gaseous MgH(iPr), name: hydrido(isopropyl)magnesium
functional: ωB97X-D3(BJ)
Mg-H distance (center to ligand): 1.709 Å
Mg-C distance (center to ligand): 2.103 Å
C-Mg-H angle: 179 degrees

gaseous MgH2
functional: PBE0-D3(BJ)
Mg-H distance (centre to ligand): 1.705 Å
intrinsic atomic orbital charge on the central Mg: 1.23 e
Bader charge on the central Mg: 1.53 e